Simulation summary

With DD-r²SCANH, we obtain for CsCu2F3 (space group Immm) a theoretical smallest direct gap of 3.964 eV.
With rMS-RPBEl, we obtain for TeO3 (space group R-3c) (under biaxial strain of +1.6% in the (10-10) plane, other dimensions fixed) a theoretical smallest direct gap of 1.192 eV.
With PBE0, we obtain for chalcopyrite ZnSiP2 (space group I-42d) a theoretical smallest direct gap of 2.652 eV. Experiment gives it a smallest direct gap of 2.96 eV (chalcopyrite, 298 K, at Gamma).
With HSE06, we obtain for Cs2Ba2AsSb (space group P4mm) (1 GPa) a theoretical smallest direct gap of 1.657 eV.
With DD-r²SCANH, we obtain for Y2ScAlS6 (space group R3) a theoretical smallest direct gap of 3.564 eV.
Calculations on Be2Zn2STe3 (space group Pm) with OFR2 yield a theoretical smallest direct gap of 1.266 eV.
With HSE06+D3, we obtain for CdPSeTe2 (space group C2/m) a theoretical smallest direct gap of 1.628 eV.
Calculations on In3GaSe2S2 (space group Cm) (1.5 GPa) with B1WC yield a theoretical smallest direct gap of 2.157 eV.